## Pb₂SnCl₈ [C2/m]
r2SCAN+rVV10 results
electron DOS effective mass: 3.2 m₀
effective DOS Nc (T = 300 K): 1.5e+20 cm^-3
energy distance from the lowest conduction band to the next: 1.40 eV
effective mass (holes): 3.7 m₀
hole density-of-states effective mass: 8.6 m₀
hole effective density of states (Nv) at 300 K: 6.4e+20 cm^-3

## Bi₃Te₂Se₂ [C2/m]
r2SCAN+rVV10 results
average interband contribution to Im(ε) in the 800–2500 nm range: 11

## La₂B₈O₁₅ [P2/c]
r2SCAN results
Bader partial charge averaged over La sites: 2.27 e
Bader partial charge averaged over B sites: 2.44 e
Bader partial charge averaged over O sites: -1.60 e

## Tl₆BrCl₅ [C2/m]
r2SCAN+rVV10 results
splitting of the top two valence bands: 0.55 eV

## K3B6O10Cl [R3m]
r2SCAN + spin-orbit coupling results
spin-splitting energy ΔE (VB): 8 meV
spin-splitting coefficient αVB: 0.05 eV Å
spin-orbit-induced spin splitting in the conduction band: 0.00 meV

## FeCo₂Rh₉ [P4/mmm]
r2SCAN results
Fe 3d PDOS at EF (states/eV/Fe atom): 0.35
Co 3d PDOS at EF (states/eV/Co atom): 0.85
Rh 4d PDOS at EF (states/eV/Rh atom): 0.81

## Zn₃AsBr₃ [Pm]
r2SCAN+rVV10 results
ΔEf: -0.72 eV atom⁻¹

## Sr2P4O12·6H2O [P-1]
r2SCAN results
H 1s orbital occupancy per atom: 0.4
DOS-weighted average of E − E_VBM over occupied H 1s states: -6.05 eV
P 3p orbital occupancy per atom: 1.1
DOS-weighted average of E − E_VBM over occupied P 3p states: -5.23 eV
O 2p orbital occupancy per atom: 5.0
DOS-weighted average of E − E_VBM over occupied O 2p states: -2.63 eV

## HfPtSn [F-43m]
r2SCAN results
me*: 0.77 m₀

## PbU2S5 [P21/c]
r2SCAN results
μ0M: 0.25 T

## Ca₆MgZn [I4/mmm]
r2SCAN results
worst-axis resistivity scaling figure of merit ρ0 × λ: 16.9 ×10⁻¹⁶ Ω m²

## bischofite (MgCl₂·6H₂O)
r2SCAN+rVV10 results
Cl NQCC (absolute value): 4.48 MHz
max. NQR freq. (Cl): 2.24 MHz